compound, space group, system, theory, remark, result, experimental value
GeWO4, "P2_1/c, #14", -, DFT (r2SCAN), -, energy above competing phases 72 meV/atom, -
ordered BaHf0.5Zr0.5N2(001) surface, "Pmma, #51", -, DFT (r2SCAN), -, surface energy 0.6 J/m², -
In2AlAs3, "Cmc2_1, #36", -, DD-RSH-CAM with spin-orbit coupling, -, calculated band gap 1.3 eV, -
Al2Zr2TaN6, "R-3m, #166", spin polarisation off, DFT (r2SCAN), -, formation energy -1.4 eV per atom, -
LaAuAl3, "I4mm, #107", -, DFT (r2SCAN), -, formation energy -0.7 eV per atom, -
Ba3Mg2Sn3, Cmcm, -, DFT (r2SCAN), -, magnetic moment 0.0 μB per atom, -
YPtAl, Pnma, (100) surface, DFT (r2SCAN), -, surface energy 1.5 J/m², -
TiW2Au(112) surface, "P4_2/mmc, #131", -, DFT (r2SCAN), -, surface energy 2.4 J/m², -
ZnGaGeN3, "Cc, #9", -, hybrid DFT (HSE06), -, magnetic moment 0.0 μB per atom, -
Gd2MgZrO6, "P2_1/c, #14", -, hybrid DFT (HSE06), -, formation energy -3.4 eV per atom, -
Fe3CoAl4, "P4/mmm, #123", -, DFT (r2SCAN), -, bulk modulus 146 GPa, -
Cu16B16PoS31, P2, -, r2SCANh, -, magnetic moment 0.0 μB per atom, -
AlB2-type CrB2, P6/mmm, -, DFT (r2SCAN), -, density 5.21 g/cm³; energy above competing phases -12 meV/atom; cohesive energy 5.64 eV/atom; states at Fermi level 0.37 per eV per atom, "density 5.16 g/cm³ (AlB2 type, X-ray density)"
NiPdSi, Pnma, "(210) surface, slab: large", "BEEF-vdW, on RPBE's structures", -, adsorption energy of C by BEEF-vdW 3.17 eV; adsorption energy of O by BEEF-vdW -0.05 eV; adsorption energy of C less that of O by BEEF-vdW 3.22 eV, -
Zn3CoO4, "Pmn2_1, #31", "face: (2 1 0), u: Co 4", r2SCAN+U with 4 eV on Co, -, overpotential of oxygen evolution 1.02 V; free energy of the step from OH to O 2.25 eV; free energy of adsorbed OH 0.78 eV, -
CaZrSb2, "Fd-3m, #227", -, DFT (r2SCAN), -, shear modulus 35 GPa; Young's modulus 87 GPa, -
NiAs-type IrSn(11-20) surface, "P6_3/mmc, #194", -, DFT (r2SCAN), -, work function 4.7 eV, -
Rb2PtSe2, "Immm, #71", -, r2SCAN+rVV10, -, volume 29 Å³ per atom, -
HfTiNbSnB5, "P-6m2, #187", -, DFT (r2SCAN), -, volume 11 Å³ per atom, -
Pb2La15Ga2Al13O48(0001) surface, "R3, #146", -, DFT (r2SCAN), may be polar, surface energy 1.6 J/m², -
CuMg(SO4)F, P-1, -, "an optimally tuned hybrid (PBE-based, with a spin-orbit correction)", -, "calculated excess of the least direct gap over the band gap, by the optimally tuned hybrid 0.13 eV", -
B2C3N6, "R-3c, #167", -, "a calculation of effective masses (r2SCAN on HSE06's structure, without spin-orbit coupling)", -, "density-of-states mass of the electrons 0.65 mₑ; density-of-states mass of the holes 4.85 mₑ; mean hole mass 1.89 mₑ; electrons' least distance to the next band, among the states near their edge 0.13 eV; electron mass in the lightest direction 0.29 mₑ; electron mass in the heaviest direction 3.56 mₑ", -
Sn5Ge, "P4_2/n, #86", -, DFT (r2SCAN), -, magnetic moment 0.0 μB per atom, -
Mg2AuInS4, Pmn21, -, hybrid DFT (HSE06), -, calculated least direct gap 2.22 eV; calculated band gap with spin-orbit coupling 2.15 eV, -